Computed values

Calculations on ZrRu3Al2 (P4/mmm) with r2SCAN meta-GGA yield a L* of 70, a CIE a* of 1, a yellowness (b*) of -7 and a C* value in CIELAB color space of 7.
With r2SCAN meta-GGA, we obtain for rhombohedral PdPt3Ga4 (R3) a L* of 78, a CIE a* of -6, a yellowness (b*) of 2 and a C* value in CIELAB color space of 6.
With r2SCAN meta-GGA, we obtain for hexagonal Sc5Pb3 (P63/mcm) a L* of 75, a CIE a* of 0.00, a yellowness (b*) of 3 and a C* value in CIELAB color space of 3.
Calculations on ScPtSi3 (Cmmm) with r2SCAN meta-GGA yield a L* of 75, a CIE a* of 4, a yellowness (b*) of -2 and a C* value in CIELAB color space of 4.
Calculations on monoclinic La4GeAs2S (P2/m) with r2SCAN+rVV10 yield a L* of 61, a CIE a* of 4, a yellowness (b*) of -2 and a C* value in CIELAB color space of 4.
With r2SCAN+rVV10, we obtain for SrCa2F (Fd-3m) a L* of 80, a CIE a* of -3, a yellowness (b*) of 11 and a C* value in CIELAB color space of 11.
With r2SCAN meta-GGA, we obtain for tetragonal YCo2Sb2 (P4/nmm) a L* of 71, a CIE a* of 4, a yellowness (b*) of 2 and a C* value in CIELAB color space of 4.
With r2SCAN meta-GGA, we obtain for orthorhombic Ti3Nb2Pt (Cmmm) a L* of 82, a CIE a* of -1, a yellowness (b*) of 4 and a C* value in CIELAB color space of 4.